First-principles data

formula & space group & system & method & remark & result \\
\hline
amorphous In-Ga oxide (In:Ga = 1:1) & - & O atom (bonded to 2 In and 1 Ga; 3.70 Å from the defect) at an O vacancy (charge +2; the missing O was bonded to 3 In and 1 Ga; nearest metals In at 2.4 Å, In at 2.5 Å, Ga at 2.7 Å, In at 2.7 Å and Ga at 3.2 Å) & r2SCAN & not checked against measurements; a learned potential made the glass; the structure isn't a minimum in HSE06; without the cell's charged background, about 0.2 eV higher per unit of positive charge; with the core hole its sign may differ & initial-state O 1s binding-energy shift (relative to its element's mean in the defect-free film) -0.29 eV; initial-state O 1s binding-energy shift (relative to the same atom without the defect) 0.21 eV \\
aqueous cleavage of the Si-Ge bond of Si(OH)2-Ge on an edge of a ten-atom cage cut from silicon and capped with H, as on a (100) face, with Si elsewhere (a cluster model of SiGe) by HF2⁻ & - & 3 further explicit waters, etchant at 1 mol/L, associative path & LC-ωPBE-D3(BJ)/SMD//B3LYP-D4 & this method missed its lab check & Gibbs energy of the reactant complex relative to the separated reactants (25 °C) 15.8 kJ/mol; Gibbs energy of the first transition state relative to the separated reactants (Si-F forms, 25 °C) 52.4 kJ/mol; Gibbs energy of the first intermediate relative to the separated reactants (adduct, 25 °C) 38.6 kJ/mol; Gibbs energy of the second transition state relative to the separated reactants (Si-Ge breaks, 25 °C) 50.3 kJ/mol; Gibbs energy of the second intermediate relative to the separated reactants (with the bond broken and a new group on the center, 25 °C) 34.2 kJ/mol; Gibbs energy of the third transition state relative to the separated reactants (H transfer, 25 °C) 43.4 kJ/mol \\
gaseous SiH2I & - & name: iodosilyl radical & binary-encounter-Bethe (BEB) theory on G0W0 levels//ωB97X-D3(BJ) & not checked against measurements & electron-impact ionization rate coefficient (Maxwellian electrons, kT = 2 eV) 5.5e-16 m³/s; electron-impact ionization rate coefficient (Maxwellian electrons, kT = 3 eV) 3.9e-15 m³/s; electron-impact ionization rate coefficient (Maxwellian electrons, kT = 5 eV) 2.1e-14 m³/s; electron-impact ionization rate coefficient (Maxwellian electrons, kT = 10 eV) 9.1e-14 m³/s \\
C_Si near the SiO₂/4H-SiC polar-face interfaces (model 3) & - & 1.6 Å into the 4H-SiC from interface 2, the C face, (000-1), of 4H-SiC against SiO2, at a site bonded to 4 C & HISS & one site in one model; shallow levels aren't counted & stable charge with the Fermi level at the VBM of 4H-SiC 2 e; stable charge with the Fermi level at the CBM of 4H-SiC 0.00 e \\
MgZn7Se8 & F-43m & Sb on Zn's site, an ordered alloy, on the 4b site with 4 Se neighbours at a mean 2.47 Å & HSE06 & - & emission width at 300 K (hole capture at charge 0) 0.42 eV \\
wurtzite GaN & P6₃mc & Irᵢ, charge 0, spin 1/2, about Cs symmetry, nucleus: Ga with 4 N at 1.95 to 1.99 Å and 1 Ir at 2.58 Å, 2.58 Å from the atom with the most spin, mean of 2 alike & r²SCAN on HSE06 geometries & - & quadrupole coupling eQVzz/h of ⁶⁹Ga 12.1 MHz; net spin on the atom (in its Voronoi cell) -0.001 electrons \\
the gas-phase dissociative ionization e⁻ + P(OH)(OiPr)2 → P(OiPr)2 + OH⁺ + 2 e⁻ & - & - & ωB97M-V//ωB97X-D3(BJ) & not checked against measurements & thermochemical threshold energy at 0 K 17.46 eV \\
rutile GeO₂ (P42/mnm) doped with Zr on 4.17% of the Ge sites (1.5×10²¹ cm⁻³) & - & periodic array of neutral dopants, at the undoped r2SCAN lattice, no spin-orbit coupling & HSE06 on r²SCAN geometries & not checked against measurements & shift of the valence band edge on doping (aligned at the host's cores) -0.005 eV; spectral weight kept by the valence band edge 99 %; share of the valence band edge on Zr 0.1 %; shift of the conduction band edge on doping (aligned at the host's cores) 0.230 eV; spectral weight kept by the conduction band edge 92 %; share of the conduction band edge on Zr 0.4 % \\
NiSi₂ & Fm-3m & fluorite-type structure, in tension along [110], other stresses relaxed & r2SCAN & past the first instability in r2SCAN & lowest phonon frequency (over a small supercell's wavevectors without the translations, negative if imaginary, at 17.5% tensile strain) -2.48 THz; lowest phonon frequency (over a small supercell's wavevectors without the translations, negative if imaginary, at 20% tensile strain) -4.13 THz \\
HfSiO4 & I41/amd & La on Hf's site next to interstitial H, charge +2, spin 1, about C1 symmetry, nucleus: O with 1 Si at 1.66 Å and 2 Hf at 2.20 to 2.31 Å, 7.76 Å from the atom with the most spin & PBEsol on HSE06 geometries & the defect's images may have set the spin's place; the sign means little, as η is near 1 & quadrupole coupling eQVzz/h of ¹⁷O -3.69 MHz \\
sphalerite ZnSe & - & I_Se, with the pure elements as reservoirs & HSE06 & not checked against measurements & formation energy with Fermi level in mid gap 0.86 eV; most stable charge with Fermi level in mid gap 1 e; formation energy with Fermi level at valence band top (charge +1) -0.35 eV \\
H-covered Si₀.₅Ge₀.₅(100) surface (2×1, 1 H on each dimer atom) & - & etch step (*Ge)(*Si)(*SiH)Ge(OH) + H2O(g) → (*Ge)(*SiH)Ge(OH)2 + *SiH (H2O breaking the Ge-Si back bond), at the Ge that starts bonded to O at 1.81, Si at 2.40, Si at 2.48 and Ge at 2.45 Å, whose 2.40 Å bond breaks, 1.22 nm² cell & transition-state theory on HSE06-D3(BJ)//r²SCAN+rVV10 & r2SCAN+rVV10 missed its lab check on barriers; one random arrangement of the alloy & log10 of the rate of crossing the barrier in s⁻¹ (from the gas at 1 Torr, per free site, 25 °C) -21.4; log10 of the rate of crossing the barrier in s⁻¹ (from the gas at 1 Torr, per free site, 250 °C) -11.5; log10 of the rate of crossing the barrier in s⁻¹ (from the gas at 1 Torr, per free site, 600 °C) -6.1; log10 of the rate constant of crossing the barrier in s⁻¹ (from the adsorbed state, 25 °C) -18.6; log10 of the rate constant of crossing the barrier in s⁻¹ (from the adsorbed state, 250 °C) -5.8; log10 of the rate constant of crossing the barrier in s⁻¹ (from the adsorbed state, 600 °C) 0.9 \\